Computed values

We ran GGA-PBEsol on a (10-10) thin film of TiTaAl (~8 Å thick, outermost Al replaced by In) and found that its work function is 4.13 eV.